Calculated properties

Formula & Symmetry & Method & ΔHf [eV/atom] \\
\hline
BiCu3F12Rb2 & No. 12 & r2SCAN+U & -2.3 \\